Calculations on an O atom (neighbours Ga at 1.80 Å (which has 4 O), In at 2.08 Å (5 O), In at 2.12 Å (6 O); 4.0 Å from the defect) at an O vacancy holding two H (charge 0; as two H on metals; the missing O was bonded to 1 In and 2 Ga; nearest metals In at 1.9 Å, Ga at 2.0 Å, Ga at 2.5 Å, Ga at 3.2 Å and Ga at 3.6 Å) in amorphous phase of In-Ga-Zn-O with 2:3:1 cation stoichiometry with r2SCAN (remark: not checked against measurements; a learned potential made the glass; includes a lasting rearrangement of the glass; with the core hole its sign may differ) yield an initial-state contribution to the O 1s binding energy shift from the average over O atoms in the defect-free film of -0.08 eV and an initial-state chemical shift of the O 1s XPS binding energy from the same atom's defect-free value of -0.68 eV.
With PBEsol ΔSCF on r²SCAN geometries, we obtain for the Ge_Al-Ti_Al associate in wurtzite AlN (charge -2, atom: Ti with 4 N at 1.89 to 2.33 Å and 1 Ge at 2.40 Å, part of the defect) (remark: such values missed their lab check, which had only other elements) a Ti 2p XPS chemical shift vs. Ti on the Al site (q = +1) of -4.09 eV.
Calculations on the P_Si-V_Si associate in zinc blende SiC (3C polytype, charge 0, spin 3/2, about Cs symmetry, nucleus: Si with 4 C at 1.84 to 1.90 Å, 1.84 Å from the atom with the most spin) with r²SCAN on HSE06 geometries yield a ∫(ρ↑ − ρ↓) dV over the atom's Voronoi cell of 0.006 electrons.
Calculations on a Si vacancy near the SiO2/Si0.75Ge0.25(110) interface (Si0.75Ge0.25 strained to Si) (distance from interface 1 into Si0.75Ge0.25 = 8.7 Å, 4 bonds to Si) with HISS (remark: one site in one model; a nearby site is lower; a lower state of another sort isn't counted; the same calculation in HSE06 missed its lab check) yield a trap energy ET − EV for the 0/-1 transition, with respect to the Si0.75Ge0.25 valence band of 0.70 eV and a trap energy ET − EV for the -1/-2 transition, with respect to the Si0.75Ge0.25 valence band of 0.91 eV.
Calculations on an O atom (bonded to 3 Ga at 1.81 to 2.12 Å) in amorphous phase of In-Ga-Zn-O with 1:4:1 cation stoichiometry (defect-free quenched configuration #4) with r²SCAN with semicore states (remark: such values missed their lab check; a learned potential made the glass) yield a ¹⁷O quadrupole coupling C_Q (eQV_zz/h) of 3.18 MHz.
With r2SCAN, we obtain for an In atom (bonded to 5 O; 3.58 Å from the defect) at interstitial H (charge -1; as a hydroxyl; nearest metals In at 2.6 Å, Zn at 2.8 Å, In at 2.8 Å, In at 2.9 Å and In at 3.0 Å) in amorphous phase of In-Ga-Zn-O with 3:1:1 cation stoichiometry (remark: not checked against measurements; a learned potential made the glass; it may ionize in a larger cell; metals trap two of the electrons, and in HSE06 such forms are almost never as stable as charge +1; includes a lasting rearrangement of the glass; without the cell's charged background, about 0.2 eV higher per unit of positive charge; with the core hole its sign may differ) an initial-state contribution to the In 1s binding energy shift from the average over In atoms in the defect-free film of -0.36 eV and an initial-state chemical shift of the In 1s XPS binding energy from the same atom's defect-free value of -0.32 eV.
With PBEsol, we obtain for perovskite BaTiO3 with 2 Ca for Ba and 2 Hf for Ti in 8 formula units (one quasi-random cell, stress-free, space group Cm, pseudocubic axes a ≤ b ≤ c) (remark: the same calculation in r2SCAN+rVV10 missed its lab check; the cell is polar, so this may be a frozen ferroelectric's response; its symmetry isn't settled) a soft-mode frequency along the a axis of 171 cm^-1, a polar soft-mode frequency ωSM along b of 171 cm^-1, a soft-mode frequency ωs in the c direction of 144 cm^-1, a proportion of the ionic dielectric response along a arising from the soft phonon of 0.22, a fractional soft-mode contribution to ε_ion along b of 0.22 and a Δε_soft/ε_ion along c of 0.16.
With RPBE//rev-vdW-DF2, we obtain for the reaction SiHI2* → SiI2* + H* on Si-terminated Mo3Si(110) precovered with 14.8 F per nm² (1.35 nm² cell) (remark: the surface itself rearranges; the layer rearranges into a lower form than its reference; the layer has a lower arrangement that the search missed; the layer rearranges into a higher form than its reference, and a lower one may exist; may include a further rebuilding of the surface) a reverse activation barrier from the separately adsorbed products of 1.14 eV.
With optB88-vdW//rev-vdW-DF2, we obtain for the loss of one H atom from adsorbed HfH(NH)F to the Hf/N-terminated HfN(100) surface, leaving Hf(NH)F* and H* (remark: this method puts whole depositions too far uphill) an energy change of the surface reaction, each species adsorbed on its own of 0.35 eV.
Calculations on Ag on Zn's site next to interstitial Li in wurtzite ZnO (space group P63mc) (charge +1, spin 1/2, about Cs symmetry, nucleus: Li with 3 O at 1.83 to 1.95 Å, 5 Zn at 2.42 to 2.59 Å and 1 Ag at 2.60 Å, part of the defect, 2.6 Å from the atom with the most spin) with HSE06 yield a contact hyperfine coupling to the lithium-7 nucleus of -1.76 MHz, an axial component b of the ⁷Li hyperfine tensor (A∥ = A_iso + 2b) of -0.70 MHz, a nuclear quadrupole coupling constant of lithium-7 of -0.31 MHz, a nuclear quadrupole coupling asymmetry η of 0.37 and a ∫(ρ↑ − ρ↓) dV over the atom's Voronoi cell of -0.004 electrons.
Calculations on Mn on Ga's site in zinc-blende GaAs (space group F-43m) (charge -1, spin 5/2, about Td symmetry, nucleus: Mn with 4 As at 2.51 Å, part of the defect and with the most spin) with PBEsol on HSE06 geometries (remark: not checked against measurements) yield a ⁵⁵Mn NQCC (eQV_zz/h) of 0.00 MHz.
With RPBE//r²SCAN+rVV10, we obtain for the reaction Ga(CH3)2* → GaCH3* + CH3* (decomposition of an adsorbed fragment; the group's CH3 moves to a surface Si atom that is three or more bonds from its site, and its Ga atom bonds to a surface Si atom that is two bonds from its site) at the two atoms of one dimer (Si-Ga(CH3)2 and Si-CH3) on otherwise unpassivated Si(001)-(2×1) (surface cell area 2.36 nm²) (remark: r2SCAN+rVV10 missed its lab check on barriers; a state with two lone dangling bonds may have a lower, spin-polarized form; the reference surface relaxed to a lower form) a reaction barrier of 0.31 eV and an activation energy of the reverse reaction of 1.10 eV.